Task: estimate the B2GP-PLYP-D3(BJ)//ωB97X-D3(BJ) result for the reaction TiF<sub>3</sub>Cl(g) → TiF<sub>3</sub>(g) + Cl(g) (remark: not checked against measurements).
Answer: 0 K bond dissociation energy 4.06 eV

Q: What does ωB97M-V//ωB97X-D3(BJ) give for the gas-phase dissociation Zn(CH2tBu)Cl → ZnCl + CH2tBu (remark: not checked against measurements)?
A: The 0 K bond dissociation energy is 3.12 eV.

Task: estimate the B2GP-PLYP-D3(BJ)//ωB97X-D3(BJ) result for gas-phase Pd(CO)<sub>4</sub> fragmentation yielding Pd(CO)<sub>3</sub> and CO (remark: not checked against measurements).
Answer: 0 K bond dissociation energy 0.55 eV

Task: estimate the PBE0-D3(BJ)//ωB97X-D3(BJ) result for the gas-phase dissociation NbF3Cl2 → NbF3Cl + Cl (remark: not checked against measurements).
Answer: 0 K bond dissociation energy 3.42 eV